formula	space group	case	method	remark	fraction of the ballistic conductance carried by surface states (more than 75% of their weight within 5 Å of the surface) [%]
ZrN	Fm-3m	free-standing 3.04 nm thick (111) film, 23 atomic layers, both faces Zr-terminated, 300 K, current along [10-1], by projection on atomic spheres	r2SCAN	magnetic here, unlike the bulk, perhaps spuriously; functionals differ widely on its moments	6
TiN	Fm-3m, No. 225	unsupported 2.96-nm-thick nanosheet with (100) faces, made, 14-layer slab at 300 K, current in the [011] direction, from site projections within atomic spheres	r2SCAN	-	2